DFT results

carbon in-diffusion at W(100), starting at the energetically preferred surface site and ending at the preferred site in the first 2.15 Å below the surface, 1.2 C atoms/nm² | rev-vdW-DF2 + harmonic transition-state theory (remark: this method missed its lab check) | rate constant at 200 °C expressed as log₁₀(k/s⁻¹): -15.2 | rate constant at 300 °C expressed as log₁₀(k/s⁻¹): -10.2 | rate constant at 400 °C expressed as log₁₀(k/s⁻¹): -6.7
amorphous Zn2SiO4, reaction Zn-O + CH3OH → Zn-OCH3 + H-O of one molecule with one Zn-O bond, at one 1.97 Å bond picked as typical, with the attacked Zn bonded to 4 O, and the leaving O to 1 Si and 2 Zn at angles of 117° and 130° to the bond | transition-state theory on r²SCAN+rVV10 (remark: not checked against measurements; a learned potential made the glass; other bonds change too; may be several orders of magnitude too high; the search is unsure in glasses with a metal; rough, as the saddle's unstable mode wasn't resolved; leaves out any barrier to the bond's final parting; no tunnelling or back reaction) | base-10 logarithm of the unimolecular rate constant in s⁻¹ for reaction of the pre-reactive complex at 25 °C: -13.5
boron diffusion from below toward the Nb(110) surface, 1.6 B atoms/nm², from the most stable subsurface site within 2.15 Å of the surface to the most stable surface site | r²SCAN+rVV10 + harmonic transition-state theory on rescaled rev-vdW-DF2 geometries and vibrations (remark: not checked against measurements) | rate constant at 200 °C expressed as log₁₀(k/s⁻¹): 3.2 | rate constant at 300 °C expressed as log₁₀(k/s⁻¹): 4.9 | rate constant at 400 °C expressed as log₁₀(k/s⁻¹): 6.2
inward diffusion of F at the Ir(111) surface, the most weakly bound atom of an adsorbed layer of 5.2 F atoms/nm² (3 per cell), with the others left on the surface, from its most stable site on the surface to that 2.15 to 4.3 Å deep | BEEF-vdW + harmonic transition-state theory on rescaled rev-vdW-DF2 geometries and vibrations (remark: not checked against measurements; metastable, as a structure with another adatom moved lies lower; rough, as the saddle is mainly a motion of other atoms; the saddle leads to a state with a displaced host atom; the saddle leads to a state with another adatom moved) | rate constant at 200 °C expressed as log₁₀(k/s⁻¹): -56.2 | rate constant at 300 °C expressed as log₁₀(k/s⁻¹): -44.3 | rate constant at 400 °C expressed as log₁₀(k/s⁻¹): -35.8
amorphous La2Hf2O7, reaction La-O + NH3 → La-NH2 + H-O of one molecule with one La-O bond, at one 2.55 Å bond picked as typical, with the attacked La bonded to 8 O, and the leaving O to 1 Hf and 3 La at angles of 101°, 111° and 115° to the bond | transition-state theory on r²SCAN+rVV10 (remark: not checked against measurements; a learned potential made the glass; other bonds change too; may be several orders of magnitude too high; the search is unsure in glasses with a metal; the attacked bond doesn't fully break; a higher saddle may lie on the way; no tunnelling or back reaction) | base-10 logarithm of the unimolecular rate constant in s⁻¹ for reaction of the pre-reactive complex at 25 °C: 12.2
carbon diffusion from below toward the Mo(100) surface, 1.3 C atoms/nm², from the most stable subsurface site within 2.15 Å of the surface to the most stable surface site | RPBE + harmonic transition-state theory on rescaled rev-vdW-DF2 geometries and vibrations (remark: the same calculation in rev-vdW-DF2 missed its lab check) | rate constant at 200 °C expressed as log₁₀(k/s⁻¹): -9.3 | rate constant at 300 °C expressed as log₁₀(k/s⁻¹): -5.3 | rate constant at 400 °C expressed as log₁₀(k/s⁻¹): -2.6
inward diffusion of H at the ferromagnetic Ni(111) surface, most weakly bound H of a 14.7 atoms/nm² adlayer (7 per cell), others left on the surface, from its most stable site ≤2.15 Å deep to the most stable one 2.15–4.3 Å deep, no tunneling | RPBE + harmonic transition-state theory on rescaled rev-vdW-DF2 geometries and vibrations (remark: not checked against measurements) | rate constant at 200 °C expressed as log₁₀(k/s⁻¹): 6.8 | rate constant at 300 °C expressed as log₁₀(k/s⁻¹): 7.9 | rate constant at 400 °C expressed as log₁₀(k/s⁻¹): 8.7
amorphous HfO2, reaction Hf-O + H2S → Hf-SH + H-O of one molecule with one Hf-O bond, at one 2.12 Å bond picked for a low transition state, with the attacked Hf bonded to 7 O, and the leaving O to 3 Hf at angles of 103° and 141° to the bond | transition-state theory on r²SCAN+rVV10 (remark: not checked against measurements; a learned potential made the glass; other bonds change too; the search is unsure in glasses with a metal; the attacked bond doesn't fully break; a higher saddle may lie on the way; no tunnelling or back reaction) | base-10 logarithm of the unimolecular rate constant in s⁻¹ for reaction of the pre-reactive complex at 400 °C: 6.7 | log10(r/s⁻¹) for the per-bond rate r at 400 °C and an equilibrium gas pressure of 1 bar: -5.2 | base-10 logarithm of the unimolecular rate constant in s⁻¹ for reaction of the pre-reactive complex at 900 °C: 9.5 | log10(r/s⁻¹) for the per-bond rate r at 900 °C and an equilibrium gas pressure of 1 bar: -1.1
indiffusion of atomic fluorine at the nickel/silicon-terminated NiSi(010) surface, axes b < a < c, the most weakly bound atom of an adsorbed layer of 5.2 F atoms/nm² (3 per cell), with the others left on the surface, from its most stable site up to 2.15 Å deep to that 2.15 to 4.3 Å deep | BEEF-vdW + harmonic transition-state theory on rescaled rev-vdW-DF2 geometries and vibrations (remark: not checked against measurements; a host atom moved far off its site; metastable, as a structure with a displaced host atom lies lower; a whole plane shifted sideways, so it may depend on the slab's size) | rate constant at 200 °C expressed as log₁₀(k/s⁻¹): -0.9 | rate constant at 300 °C expressed as log₁₀(k/s⁻¹): 1.4 | rate constant at 400 °C expressed as log₁₀(k/s⁻¹): 3.1
inward diffusion of F at the Si-terminated NiSi2(111) surface, the most weakly bound atom of an adsorbed layer of 5.9 F atoms/nm² (3 per cell), with the others left on the surface, from its most stable site on the surface to that up to 2.58 Å deep | BEEF-vdW + harmonic transition-state theory on rescaled rev-vdW-DF2 geometries and vibrations (remark: not checked against measurements; a whole plane shifted sideways, so it may depend on the slab's size; the saddle leads to a state with another adatom moved) | rate constant at 200 °C expressed as log₁₀(k/s⁻¹): -31.1 | rate constant at 300 °C expressed as log₁₀(k/s⁻¹): -23.6 | rate constant at 400 °C expressed as log₁₀(k/s⁻¹): -18.3
amorphous phase of HfSiO₄, reaction Si-O + H2S → Si-SH + H-O of one molecule with one Si-O bond, one reaction site chosen for a low transition state: 1.63 Å bond, attacked Si 4-fold coordinated by O, leaving O linked to 1 Si and 1 Hf at 121° from the bond | transition-state theory on r²SCAN+rVV10 (remark: not checked against measurements; a learned potential made the glass; other bonds change too; may be several orders of magnitude too high; the search is unsure in glasses with a metal; the highest of 2 saddles; includes the molecule's move from another atom, where it may react more easily; rough, as the saddle's unstable mode wasn't resolved; no tunnelling or back reaction) | base-10 logarithm of the unimolecular rate constant in s⁻¹ for reaction of the pre-reactive complex at 25 °C: -14.8
inward diffusion of O at the Si-terminated C49-TiSi2(021) surface, axes a < c < b, the most weakly bound atom of an adsorbed layer of 4.9 O atoms/nm² (4 per cell), with the others left on the surface, from its most stable site up to 2.37 Å deep to that 2.37 to 4.73 Å deep | RPBE + harmonic transition-state theory on rescaled rev-vdW-DF2 geometries and vibrations (remark: not checked against measurements; the real surface would probably be partly covered by its own adatoms) | rate constant at 200 °C expressed as log₁₀(k/s⁻¹): -6.0 | rate constant at 300 °C expressed as log₁₀(k/s⁻¹): -2.8 | rate constant at 400 °C expressed as log₁₀(k/s⁻¹): -0.4